First-principles data

Ga$_3$Zn$_3$Ag$_2$ (C2/m, no. 12) by r²SCAN => unscreened plasma frequency 6.84 eV, RMS Fermi velocity 10.9 ×10⁵ m/s, ρ$_{0λ}$ product 12.2 ×10⁻¹⁶ Ω m², plasma frequency along the direction where it is lowest 5.41 eV, max. plasma freq. 7.95 eV, ρ$_{0λ}$ along the best axis 9.56 ×10⁻¹⁶ Ω m²
Nb$_2$Ti$_4$Hf (R$\bar{3}$m, no. 166) by r²SCAN => unscreened plasma frequency 2.67 eV, RMS Fermi velocity 2.17 ×10⁵ m/s, ρ$_{0λ}$ product 16.4 ×10⁻¹⁶ Ω m², plasma frequency along the direction where it is lowest 2.52 eV, max. plasma freq. 2.74 eV, ρ$_{0λ}$ along the best axis 15.2 ×10⁻¹⁶ Ω m²
BaMgAgGe2 (I-4m2) by r²SCAN => unscreened plasma frequency 4.00 eV, RMS Fermi velocity 7.40 ×10⁵ m/s, ρ$_{0λ}$ product 23.1 ×10⁻¹⁶ Ω m², plasma frequency along the direction where it is lowest 3.67 eV, max. plasma freq. 4.16 eV, ρ$_{0λ}$ along the best axis 22.2 ×10⁻¹⁶ Ω m²
Y2IrPt3Al4 (P-4m2) by r²SCAN => unscreened plasma frequency 4.30 eV, RMS Fermi velocity 4.31 ×10⁵ m/s, ρ$_{0λ}$ product 13.8 ×10⁻¹⁶ Ω m², plasma frequency along the direction where it is lowest 3.54 eV, max. plasma freq. 4.63 eV, ρ$_{0λ}$ along the best axis 11.8 ×10⁻¹⁶ Ω m²
InAu$_4$Sc$_5$ (P4/mmm, no. 123) by r²SCAN => unscreened plasma frequency 4.61 eV, RMS Fermi velocity 5.01 ×10⁵ m/s, ρ$_{0λ}$ product 12.4 ×10⁻¹⁶ Ω m², plasma frequency along the direction where it is lowest 4.10 eV, max. plasma freq. 4.85 eV, ρ$_{0λ}$ along the best axis 11.5 ×10⁻¹⁶ Ω m²
Bi$_2$NiSc$_6$ (P$\bar{6}$2m, no. 189) by r²SCAN => unscreened plasma frequency 2.13 eV, RMS Fermi velocity 2.45 ×10⁵ m/s, ρ$_{0λ}$ product 28.2 ×10⁻¹⁶ Ω m², plasma frequency along the direction where it is lowest 1.47 eV, max. plasma freq. 3.05 eV, ρ$_{0λ}$ along the best axis 14.5 ×10⁻¹⁶ Ω m²
CaAuSn (Imm2) by r²SCAN => unscreened plasma frequency 3.49 eV, RMS Fermi velocity 5.66 ×10⁵ m/s, ρ$_{0λ}$ product 26.2 ×10⁻¹⁶ Ω m², plasma frequency along the direction where it is lowest 3.25 eV, max. plasma freq. 3.79 eV, ρ$_{0λ}$ along the best axis 17.3 ×10⁻¹⁶ Ω m²
Zn$_4$Ag$_5$Sr$_2$ (Fmmm, no. 69) by r²SCAN => unscreened plasma frequency 4.64 eV, RMS Fermi velocity 6.72 ×10⁵ m/s, ρ$_{0λ}$ product 17.1 ×10⁻¹⁶ Ω m², plasma frequency along the direction where it is lowest 4.22 eV, max. plasma freq. 5.12 eV, ρ$_{0λ}$ along the best axis 13.9 ×10⁻¹⁶ Ω m²